DFT results

HfNb2C2 in Immm | SOGGA | density of states within about 0.2 eV of the Fermi level: 0.302 states/eV per atom
Ge3Si2C in I-4m2, (001) biaxial strain, ε = +0.5% | PBEsol | density of states within about 0.2 eV of the Fermi level: 0.054 states/eV per atom | energy relative to the unstrained cell: 0.468 meV/atom | mean in-plane stress, positive in tension: 0.878 GPa
Sc2SeS2 in Fdd2 | PBEsol (remark: doubtful) | static dielectric constant: 23.0
Co2Pt8ZnCd in I4/mmm | PBEsol+DMFT | largest lasting moment of a d shell in the paramagnet: 1.693 μB | largest instantaneous moment of a d shell: 1.983 μB | mass enhancement of the quasiparticles: 3.087
Na2AuCuSe2 in C2/m | r2SCAN+D3(BJ)-ATM (remark: doubtful) | static dielectric constant: 18.6
YBO2Se in Cmc21 | LDA (remark: doubtful: it includes the strain energy of another functional's geometry) | formation energy: -2.67 eV/atom
Li2MgGeTe4 in I-4 | r2SCAN | static dielectric constant: 8.3
Pd2Zn3 in R-3m | r2SCAN | lattice constant a: 4.198 Å | lattice constant c: 13.80 Å | density: 9.670 g/cm³ | mean distance to the nearest neighbour: 2.588 Å